{"formula": "cubic GaSb", "case": "complex of Si incorporated on the Sb sublattice and a Ga-on-Sb antisite defect", "xc": "DFT-r2SCAN", "pairing energy (Ga_{Sb} (q = -2) + Si_{Sb} (q = -1) -> (Ga_{Sb}-Si_{Sb}) (q = -3), isolated defects minus complex) [eV]": -0.43}
{"formula": "diamond cubic Si", "case": "complex of a Si interstitial and a substitutional Sb dopant", "xc": "DFT-HSE06", "pairing energy (Sb_{Si} (q = +1) + Si_{i} (q = +2) -> (Sb_{Si}-Si_{i}) (q = +3), isolated defects minus complex) [eV]": -0.71, "pairing energy (Sb_{Si} (q = +1) + Si_{i} (q = +1) -> (Sb_{Si}-Si_{i}) (q = +2), isolated defects minus complex) [eV]": -0.29, "pairing energy (Sb_{Si} (q = +1) + Si_{i} (q = -1) -> (Sb_{Si}-Si_{i}) (q = 0), isolated defects minus complex) [eV]": 0.27}